Simulation summary

(001)-oriented La3Ni2In7 surface (Cmmm), no spin by r²SCAN -> γ_surf 1.0 J m⁻²
(100)-oriented ordered Cd0.5Zn0.5Te surface (I-42d) by r2SCAN+rVV10 -> γ_surf 0.5 J m⁻²
CaGeN (C2/m), (110) surface by r²SCAN -> γ_surf 0.5 J m⁻²
(02-21)-oriented LiFe6Ge4 surface (R-3m) by r²SCAN -> γ_surf 1.4 J m⁻²
(001)-oriented Ca5Ni3 surface (I4/mcm), no spin by r²SCAN -> γ_surf 0.6 J m⁻²
Cd3MnS4 (P-43m), (100) surface by r²SCAN -> γ_surf 0.6 J m⁻²
Rb2VO3 (Cmcm), (110) surface by r²SCAN -> γ_surf 0.4 J m⁻²
MnTiO3 (R3c), (11-20) surface by r2SCAN+U -> γ_surf 1.3 J m⁻²